Calculated properties

GGA-PBEsol run on WC-type MoN(11-20) surface, 10.0 Å film finished: surface energy γ = 2.25 J/m2
GGA-PBE run on AlIn2N5Sc2(010) surface [Imm2], 6.8 Å film finished: surface energy γ = 0.88 J/m2
LDA run on Si4TiZr(110) surface [F222], 6.4 Å film (remark: doubtful: it includes the strain energy of another functional's geometry) finished: surface energy γ = 2.25 J/m2
GGA-PBE run on OZn(10-10) surface, 8.5 Å film finished: surface energy γ = 0.83 J/m2
GGA-PBEsol run on HfSi4Ti(010) surface [Amm2], 3.6 Å film finished: surface energy γ = 2.24 J/m2
GGA-PBEsol run on AgCuTi2(110) surface [P4mm], 6.7 Å film finished: surface energy γ = 1.95 J/m2
MACE-MPA-0 (machine-learned potential) run on α-Si2Th(110) surface, 4.3 Å film finished: surface energy γ = 1.11 J/m2
MS2 run on BaCuFTe(100) surface [P4/nmm], 6.5 Å film (remark: doubtful: it includes the strain energy of another functional's geometry) finished: surface energy γ = 0.44 J/m2